Computed values

## Mg₂YIn₃ intermetallic (space group C2/m)
DFT (PBEsol) results
density of states within about 0.4 eV of the Fermi energy: 0.403 states/eV per atom

## Pt₃Al intermetallic (space group I4/mcm), Nb_Al, 25% Nb doping
WC+SOC results
density of states within about 0.4 eV of the Fermi energy: 0.473 states/eV per atom

## V₃Rh₂Pt intermetallic (space group P4/mmm)
optB88-vdW results
remark: doubtful: it includes the strain energy of another functional's geometry
E_f: -0.43 eV per atom

## CsRbAs₃ (cesium rubidium arsenide) (space group Fmmm)
HSE12 results
electron band mass: 1.19 m_e

## Ni3InAl2 (space group P4/mmm), (110) surface, 6.2 Å film
GAM results
workfunction: 4.52 eV

## KTcCl₆ (potassium technetium chloride) (space group R3̄m)
DFT (PBEsol) results
calculated Eg: 0.00 eV

## Zr₃PtNiAuZn₃ (space group P3), neutral Au_Zn, 27-atom host supercell, chemical potentials taken from the elemental phases
r2SCAN meta-GGA results
energy of formation: -0.03 eV

## Zn₇S₆Se (space group R3m), neutral V_Zn (site 2 of 7), 42-atom host supercell, chemical potentials taken from the elemental phases
PET-OMat-S (machine-learned potential) results
energy of formation: 3.63 eV

## NiAs-type CoSb (space group P63/mmc), Ga substituting for Sb, 1 in 16
r2SCAN+SOC results
density of states within about 0.4 eV of the Fermi energy: 0.685 states/eV per atom

## Ti₄RhPd intermetallic (space group P4/mmm), (110) slab, 8.6 Å thick layer
BEEF-vdW results
workfunction: 4.24 eV

## A15 V₃Si (space group Pm3̄n)
MS1 results
density of states within about 0.4 eV of the Fermi energy: 1.193 states/eV per atom

## Y₄SbAsSe₂ (space group P2/m), neutral Yᵢ, 32-atom host supercell
r2SCAN+SOC results
density of states within about 0.4 eV of the Fermi energy: 0.404 states/eV per atom